First-principles data

## monoclinic HfO2 (space group P21/c), Sc on Hf's site next to Ti on Hf's site, charge 0, spin 1/2, about C1 symmetry, nucleus: Ti with 7 O at 1.82 to 2.36 Å, part of the defect, 4.23 Å from the atom with the most spin
r2SCAN on HSE06 geometries results
remark: a lower, rearranged state exists
net spin on the atom (in its Voronoi cell): -0.002 electrons